DFT results

With HSE06, we obtain for a sheet of Bi₄S₃Te₃ (space group C2/m, monoclinic) (1 monolayer) an ionization energy of 5.82 eV.

With LDA, we obtain for w-BN(11-20) (10.2 Å thick film) an ionization energy of 7.01 eV.

Calculations on tetragonal ZrO₂(100) (10.8 Å thick film) with PBEsol yield an ionization energy of 5.79 eV.

With PBE+D2, we obtain for a sheet of FeOCl-type ZrNBr (1 monolayer) an ionization energy of 6.41 eV.